Computed values

With DFT (PBEsol), we obtain for NbCr$_{2}$InB$_{4}$ [#47] an elastic Debye temperature of 601.7 K.